First-principles data

fcc Zr (100) surface | r²SCAN | workfunction: 3.85 eV [measured: Zr (phase not stated): work function = 4.1 eV (polycrystal, Richardson value with fitted prefactor, thermionic emission)]